Calculated properties

CdPb3S2Se2 (Pmm2)
functional: vdW-DF2
formation energy: -0.6 eV per atom

Ag2HgSnS2Te2 (C2)
functional: MACE-MPA-0 (machine-learned potential)
formation energy: -0.2 eV per atom

TaSn3S5TeSe2 (Pm)
functional: r²SCAN
remark: doubtful: it includes the strain energy of another functional's geometry
formation energy: -0.5 eV per atom

AgInSn (Ima2)
functional: PBEsol
formation energy: 0.0 eV per atom